{"formula": "MoReS4", "sg": "Pmmn", "case": "2D slab, 2-layer-thick film", "xc": "PBE+D3(BJ)", "mean distance to the closest neighbouring atom [Å]": 2.387, "thickness between the outermost atoms [Å]": 9.321, "average layer spacing d_avg [Å]": 6.035}
{"formula": "TiPtNiAl3", "sg": "Amm2", "case": "(010) surface, 5.8 Å film", "xc": "PBEsol", "mean distance to the closest neighbouring atom [Å]": 2.582, "height difference between the highest and lowest nuclei in the film [Å]": 4.146, "shortest interatomic distance [Å]": 2.459}
{"formula": "(11-20) beta-MoB2 surface", "case": "film thickness 6.0 Å", "xc": "PBE", "mean distance to the closest neighbouring atom [Å]": 1.885, "height difference between the highest and lowest nuclei in the film [Å]": 4.650, "shortest interatomic distance [Å]": 1.656}
{"formula": "(1 0 0) θ-Al2O3 surface", "sg": "C2/m", "case": "film thickness 11.5 Å", "xc": "PBEsol", "mean distance to the closest neighbouring atom [Å]": 1.791, "height difference between the highest and lowest nuclei in the film [Å]": 9.616, "shortest interatomic distance [Å]": 1.755}
{"formula": "MoP2", "sg": "Cmc21", "case": "(010) surface, 16.7 Å film", "xc": "r2SCAN", "mean distance to the closest neighbouring atom [Å]": 2.265, "height difference between the highest and lowest nuclei in the film [Å]": 15.67, "shortest interatomic distance [Å]": 2.140}
{"formula": "(0 1 0) ordered W0.5Mo0.5 surface", "sg": "Cmmm", "case": "film thickness 8.9 Å", "xc": "PBEsol", "mean distance to the closest neighbouring atom [Å]": 2.658, "height difference between the highest and lowest nuclei in the film [Å]": 6.526, "shortest interatomic distance [Å]": 2.654}
{"formula": "MgZrN2", "sg": "R-3m", "case": "(10-10) surface, 3.7 Å film", "xc": "PBE", "mean distance to the closest neighbouring atom [Å]": 2.020, "height difference between the highest and lowest nuclei in the film [Å]": 3.140, "shortest interatomic distance [Å]": 1.972}
{"formula": "L10 NiPt", "sg": "P4/mmm", "case": "(101) surface, 8.7 Å film", "xc": "PBE", "mean distance to the closest neighbouring atom [Å]": 2.621, "height difference between the highest and lowest nuclei in the film [Å]": 6.495, "shortest interatomic distance [Å]": 2.614}
{"formula": "(0001) Cu3Sn surface", "sg": "P63/mmc", "case": "film thickness 4.3 Å", "xc": "PBE", "mean distance to the closest neighbouring atom [Å]": 2.626, "height difference between the highest and lowest nuclei in the film [Å]": 2.515, "shortest interatomic distance [Å]": 2.564}
{"formula": "Ti2Cu", "sg": "I4/mmm", "case": "(001) surface, 10.6 Å film", "xc": "r2SCAN", "mean distance to the closest neighbouring atom [Å]": 2.670, "height difference between the highest and lowest nuclei in the film [Å]": 8.624, "shortest interatomic distance [Å]": 2.667}
{"formula": "(0 0 1) orthorhombic LaScO3 surface", "case": "film thickness 5.6 Å", "xc": "PBEsol", "mean distance to the closest neighbouring atom [Å]": 2.085, "height difference between the highest and lowest nuclei in the film [Å]": 4.566, "shortest interatomic distance [Å]": 1.971}
{"formula": "(1 0 0) monoclinic GaAlO3 surface", "case": "film thickness 17.7 Å", "xc": "PBE", "mean distance to the closest neighbouring atom [Å]": 1.864, "height difference between the highest and lowest nuclei in the film [Å]": 15.87, "shortest interatomic distance [Å]": 1.824}
{"formula": "(0 1 0) Cu2CdSnO4 surface", "sg": "C2/m", "case": "film thickness 6.5 Å", "xc": "PBEsol", "mean distance to the closest neighbouring atom [Å]": 1.905, "height difference between the highest and lowest nuclei in the film [Å]": 5.142, "shortest interatomic distance [Å]": 1.807}
{"formula": "Ga6TeSe2S3", "case": "2D slab", "xc": "r2SCAN", "mean distance to the closest neighbouring atom [Å]": 2.422, "thickness between the outermost atoms [Å]": 4.853, "a-axis lattice constant [Å]": 6.484, "mean interatomic distance between tellurium and its 3 nearest neighbouring atoms [Å]": 2.622, "mean interatomic distance between selenium and its 3 nearest neighbouring atoms [Å]": 2.436}
{"formula": "(0 1 0) ordered Ta0.5Nb0.5P surface", "sg": "Pc", "case": "film thickness 14.1 Å", "xc": "PBEsol", "mean distance to the closest neighbouring atom [Å]": 2.474, "height difference between the highest and lowest nuclei in the film [Å]": 13.10, "shortest interatomic distance [Å]": 2.362}
{"formula": "HgGeBr3Cl3", "case": "2D slab", "xc": "PBEsol", "mean distance to the closest neighbouring atom [Å]": 2.412, "thickness between the outermost atoms [Å]": 2.923, "a-axis lattice constant [Å]": 6.378, "unit-cell edge length b [Å]": 6.798, "average nearest-neighbor distance for chlorine atoms [Å]": 2.271, "average nearest-neighbor distance for bromine atoms [Å]": 2.542}
{"formula": "NbW2", "sg": "P-3m1", "case": "(10-10) surface, 15.6 Å film", "xc": "PBEsol", "mean distance to the closest neighbouring atom [Å]": 2.668, "height difference between the highest and lowest nuclei in the film [Å]": 13.92, "shortest interatomic distance [Å]": 2.538}
{"formula": "2H-TaS2", "case": "2D slab, 1-layer", "xc": "PBE+D3(BJ)", "mean distance to the closest neighbouring atom [Å]": 2.472, "thickness between the outermost atoms [Å]": 3.134, "a-axis lattice constant [Å]": 3.312}
{"formula": "massicot (PbO)", "case": "2D slab, 1-layer", "xc": "r²SCAN+D3(BJ)", "mean distance to the closest neighbouring atom [Å]": 2.223, "thickness between the outermost atoms [Å]": 2.727, "a-axis lattice constant [Å]": 4.712, "unit-cell edge length b [Å]": 5.584}
{"formula": "(1 0 0) TiMoSi2 surface", "sg": "Pmn21", "case": "film thickness 3.9 Å", "xc": "PBEsol", "mean distance to the closest neighbouring atom [Å]": 2.497, "height difference between the highest and lowest nuclei in the film [Å]": 2.292, "shortest interatomic distance [Å]": 2.488}
{"formula": "NiAs-type SnCu", "sg": "P63/mmc", "case": "(10-10) surface, 14.2 Å film", "xc": "PBEsol", "mean distance to the closest neighbouring atom [Å]": 2.564, "height difference between the highest and lowest nuclei in the film [Å]": 12.69, "shortest interatomic distance [Å]": 2.465}
{"formula": "(1 1 0) LaIrP surface", "sg": "I41md", "case": "film thickness 4.4 Å", "xc": "r2SCAN", "mean distance to the closest neighbouring atom [Å]": 2.455, "height difference between the highest and lowest nuclei in the film [Å]": 3.018, "shortest interatomic distance [Å]": 2.208}
{"formula": "Ta3CN2", "sg": "Amm2", "case": "(010) surface, 4.6 Å film", "xc": "PBE", "mean distance to the closest neighbouring atom [Å]": 2.026, "height difference between the highest and lowest nuclei in the film [Å]": 3.511, "shortest interatomic distance [Å]": 1.999}
{"formula": "(1 0 1) NaGaTe2 surface", "sg": "I4/mcm", "case": "film thickness 13.0 Å", "xc": "PBEsol", "mean distance to the closest neighbouring atom [Å]": 2.761, "height difference between the highest and lowest nuclei in the film [Å]": 11.63, "shortest interatomic distance [Å]": 2.469}